| formula | space group | functional | remark | energy relative to the composition-weighted average of Sn2Ge3Si7 and Sn2C3Si7 in their Cm forms [meV/atom] |
|---|---|---|---|---|
| Sn2Ge2CSi7 | Cm | DFT-PBE | doubtful: the cell and its end members may not have kept one structure | 56.82 |